First-principles data

1. Ir3Co4Ni (No. 99): PBEsol+DMFT maximum long-time d-shell magnetic moment in the paramagnetic phase 0.973 Bohr magnetons, largest instantaneous d-shell magnetic moment 1.671 Bohr magnetons, quasiparticle mass enhancement 1.944
2. Ag2Li2MoO4 (No. 12), on the lattice of Na2Li2MoO4: PBEsol+DMFT maximum long-time d-shell magnetic moment in the paramagnetic phase 0.912 Bohr magnetons, largest instantaneous d-shell magnetic moment 1.671 Bohr magnetons, quasiparticle mass enhancement 3.353
3. LaMnPtGe2 (No. 119), -2% biaxial strain in the (001) plane: PBEsol+DMFT maximum long-time d-shell magnetic moment in the paramagnetic phase 3.238 Bohr magnetons, largest instantaneous d-shell magnetic moment 3.452 Bohr magnetons
4. IrMoO5 (No. 38), at 2 GPa: PBEsol+DMFT maximum long-time d-shell magnetic moment in the paramagnetic phase 0.058 Bohr magnetons, largest instantaneous d-shell magnetic moment 1.581 Bohr magnetons, quasiparticle mass enhancement 1.037
5. Ni2Al3 (I4/mmm), -1.2% uniaxial strain along [100]: PBEsol+DMFT maximum long-time d-shell magnetic moment in the paramagnetic phase 0.022 Bohr magnetons, largest instantaneous d-shell magnetic moment 0.927 Bohr magnetons, quasiparticle mass enhancement 1.103
6. Nb2CoAl3 (No. 65): PBEsol+DMFT maximum long-time d-shell magnetic moment in the paramagnetic phase 0.536 Bohr magnetons, largest instantaneous d-shell magnetic moment 1.724 Bohr magnetons, quasiparticle mass enhancement 1.559
7. VPd6In (No. 123), at 10 GPa: PBEsol+DMFT maximum long-time d-shell magnetic moment in the paramagnetic phase 0.971 Bohr magnetons, largest instantaneous d-shell magnetic moment 2.109 Bohr magnetons, quasiparticle mass enhancement 1.777
8. Pd4MnNi4 (No. 139): PBEsol+DMFT maximum long-time d-shell magnetic moment in the paramagnetic phase 3.912 Bohr magnetons, largest instantaneous d-shell magnetic moment 4.016 Bohr magnetons
9. 1T-VS2 (P-3m1), at 6 GPa: PBEsol+DMFT maximum long-time d-shell magnetic moment in the paramagnetic phase 0.306 Bohr magnetons, largest instantaneous d-shell magnetic moment 1.811 Bohr magnetons, quasiparticle mass enhancement 1.304
10. Cr3NiN (No. 115): PBEsol+DMFT maximum long-time d-shell magnetic moment in the paramagnetic phase 0.619 Bohr magnetons, largest instantaneous d-shell magnetic moment 2.124 Bohr magnetons, quasiparticle mass enhancement 1.659
11. Ni7Pd2 (No. 162): PBEsol+DMFT maximum long-time d-shell magnetic moment in the paramagnetic phase 0.417 Bohr magnetons, largest instantaneous d-shell magnetic moment 1.047 Bohr magnetons, quasiparticle mass enhancement 2.539
12. Pd3Ga (No. 221): PBEsol+DMFT maximum long-time d-shell magnetic moment in the paramagnetic phase 0.051 Bohr magnetons, largest instantaneous d-shell magnetic moment 0.721 Bohr magnetons, quasiparticle mass enhancement 1.087
13. Co2FeSi (P4/mmm): PBEsol+DMFT maximum long-time d-shell magnetic moment in the paramagnetic phase 2.429 Bohr magnetons, largest instantaneous d-shell magnetic moment 2.693 Bohr magnetons
14. BaIrRhO6 (No. 149), at 2 GPa: PBEsol+DMFT maximum long-time d-shell magnetic moment in the paramagnetic phase 0.039 Bohr magnetons, largest instantaneous d-shell magnetic moment 1.281 Bohr magnetons, quasiparticle mass enhancement 1.012
15. TiVFeCo (No. 216), +0.8% biaxial strain in the (001) plane: PBEsol+DMFT maximum long-time d-shell magnetic moment in the paramagnetic phase 0.705 Bohr magnetons, largest instantaneous d-shell magnetic moment 1.962 Bohr magnetons, quasiparticle mass enhancement 1.965
16. V3Ir3Ge2Si (No. 189): PBEsol+DMFT maximum long-time d-shell magnetic moment in the paramagnetic phase 1.527 Bohr magnetons, largest instantaneous d-shell magnetic moment 2.337 Bohr magnetons, quasiparticle mass enhancement 2.667